Computed values

1. U4NbN5 in I4/m: r2SCAN highest magnetic moment on any atom 1.31 μ_B, μ_0M_s 0.54 T, absolute spin polarisation at the Fermi level 51 %, energy of the lowest non-ferromagnetic order relative to the ferromagnetic state 24 meV per magnetic atom
2. BCo5Si2 in I4/mcm, #140: PBE highest magnetic moment on any atom 1.13 μ_B, μ_0M_s 0.52 T, absolute spin polarisation at the Fermi level 56 %, energy of the lowest non-ferromagnetic order relative to the ferromagnetic state 9 meV per magnetic atom
3. Na2O6OsTa in C2/m, #12: r2SCAN+rVV10 highest magnetic moment on any atom 1.21 μ_B, μ_0M_s 0.00 T, absolute spin polarisation at the Fermi level 0.0 %, energy of the lowest non-ferromagnetic order relative to the ferromagnetic state -176.9 meV per magnetic atom
4. Br2Cl2CrCs in C2/c, #15: PBE highest magnetic moment on any atom 2.65 μ_B, μ_0M_s 0.14 T, energy of the lowest non-ferromagnetic order relative to the ferromagnetic state 0.0 meV per magnetic atom
5. B2Fe3Ni in Fmm2, #42: r2SCAN highest magnetic moment on any atom 2.56 μ_B, μ_0M_s 1.60 T, absolute spin polarisation at the Fermi level 43 %, energy of the lowest non-ferromagnetic order relative to the ferromagnetic state 121 meV per magnetic atom
6. K3NaRu2O8 in P-3m1: r2SCAN highest magnetic moment on any atom 0.78 μ_B, μ_0M_s 0.00 T, energy of the lowest non-ferromagnetic order relative to the ferromagnetic state -6 meV per magnetic atom
7. Fe2MgP2 in I4/mmm, #139: r2SCAN highest magnetic moment on any atom 0.95 μ_B, μ_0M_s 0.00 T, absolute spin polarisation at the Fermi level 0.0 %, energy of the lowest non-ferromagnetic order relative to the ferromagnetic state -5.7 meV per magnetic atom
8. IrNaO3 in R-3, #148: r2SCAN+rVV10 highest magnetic moment on any atom 0.44 μ_B, μ_0M_s 0.00 T, energy of the lowest non-ferromagnetic order relative to the ferromagnetic state -16 meV per magnetic atom
9. cobalt dioxide in I-42d, #122: r2SCAN+U highest magnetic moment on any atom 2.80 μ_B, μ_0M_s 0.00 T, energy of the lowest non-ferromagnetic order relative to the ferromagnetic state -657 meV per magnetic atom
10. LiMnP in P4/nmm, #129: r2SCAN+rVV10 highest magnetic moment on any atom 3.64 μ_B, μ_0M_s 0.96 T
11. CdCuO2 in C2, #5: r2SCAN highest magnetic moment on any atom 0.54 μ_B, μ_0M_s 0.00 T, energy of the lowest non-ferromagnetic order relative to the ferromagnetic state -87 meV per magnetic atom
12. CrO6Sr2Tc in I4/m, #87: r2SCAN+U highest magnetic moment on any atom 2.27 μ_B, μ_0M_s 0.10 T, absolute spin polarisation at the Fermi level 100 %, energy of the lowest non-ferromagnetic order relative to the ferromagnetic state -212 meV per magnetic atom
13. Cr4FeS8 in F-43m, #216: r2SCAN highest magnetic moment on any atom 3.45 μ_B, μ_0M_s 0.31 T, absolute spin polarisation at the Fermi level 68 %, energy of the lowest non-ferromagnetic order relative to the ferromagnetic state -70.1 meV per magnetic atom
14. Mn2Ni2GeTe in P-4m2: r2SCAN highest magnetic moment on any atom 3.85 μ_B, μ_0M_s 0.98 T, absolute spin polarisation at the Fermi level 59 %, energy of the lowest non-ferromagnetic order relative to the ferromagnetic state 103 meV per magnetic atom
15. Li2O4Re in I4_1md, #109: r2SCAN highest magnetic moment on any atom 0.38 μ_B, μ_0M_s 0.18 T, energy of the lowest non-ferromagnetic order relative to the ferromagnetic state 3 meV per magnetic atom
16. Ni2ScRuO6 in R3: r2SCAN+U (remark: the magnetic order is undecided) highest magnetic moment on any atom 1.62 μ_B
17. BaCuFeSe3 in Ama2, #40: r2SCAN highest magnetic moment on any atom 3.15 μ_B, μ_0M_s 0.00 T, energy of the lowest non-ferromagnetic order relative to the ferromagnetic state -282 meV per magnetic atom
18. Br3CrK in Cc, #9: r2SCAN+U+rVV10 highest magnetic moment on any atom 3.57 μ_B, μ_0M_s 0.00 T, energy of the lowest non-ferromagnetic order relative to the ferromagnetic state -8 meV per magnetic atom
19. CsF6PdTl in F-43m, #216: r2SCAN highest magnetic moment on any atom 1.34 μ_B, μ_0M_s 0.00 T, energy of the lowest non-ferromagnetic order relative to the ferromagnetic state -79 meV per magnetic atom
20. Ag2Mn3O8 in C2/m, #12: r2SCAN+U highest magnetic moment on any atom 2.68 μ_B, μ_0M_s 0.55 T, absolute spin polarisation at the Fermi level 100 %, energy of the lowest non-ferromagnetic order relative to the ferromagnetic state 7 meV per magnetic atom
21. Ag2Eu3 in P4/mbm, #127: r2SCAN highest magnetic moment on any atom 7.05 μ_B, μ_0M_s 1.70 T, absolute spin polarisation at the Fermi level 43 %, energy of the lowest non-ferromagnetic order relative to the ferromagnetic state 19 meV per magnetic atom
22. iron(III) antimonate in Cm, #8: r2SCAN+U highest magnetic moment on any atom 4.01 μ_B, μ_0M_s 0.29 T, energy of the lowest non-ferromagnetic order relative to the ferromagnetic state -75 meV per magnetic atom
23. CoO4Re in C2/m, #12: r2SCAN+U+rVV10 highest magnetic moment on any atom 2.55 μ_B, μ_0M_s 0.00 T, energy of the lowest non-ferromagnetic order relative to the ferromagnetic state -33 meV per magnetic atom
24. Al4Fe4Ga4Zr in I4/mmm, #139: r2SCAN highest magnetic moment on any atom 2.01 μ_B, μ_0M_s 0.44 T, absolute spin polarisation at the Fermi level 5 %, energy of the lowest non-ferromagnetic order relative to the ferromagnetic state 19 meV per magnetic atom